Calculated properties

Q: What does r²SCAN+rVV10 give for monoclinic K₂CaCu₂Br₆ (C2/m)?
A: The atomic volume is 30.4 Å³ per atom.

Task: estimate the r2SCAN meta-GGA result for V8Fe (I4/mmm).
Answer: real part of the dielectric constant at a wavelength of 633 nm -0.56 and ε_2 at 633 nm 26